Simulation summary

| formula | case | functional | remark | Bader charge of the attacked Ta [e] | Bader charge of the leaving N [e] |
|---|---|---|---|---|---|
| non-crystalline Ta3N5 | reaction Ta-N + NH3 → Ta-NH2 + H-N of one molecule with one Ta-N bond, at one 2.08 Å bond picked as typical, with the attacked Ta bonded to 6 N, and the leaving N to 4 Ta at angles of 99°, 103° and 110° to the bond, before the molecule comes | r²SCAN+rVV10 | a learned potential made the glass | 2.61 | -1.56 |